Simulation summary

Task: estimate the PBE0-D3(BJ) result for gaseous ScBr (remark: a ground state's spin is unsure).
Answer: dipole moment 3.66 D, HOMO energy -4.97 eV, computed HOMO-LUMO gap 2.80 eV, zero-point energy 1.9 kJ/mol, standard entropy at 298 K 246 J/(mol K) and harmonic wavenumber of the strongest infrared band 320 cm-1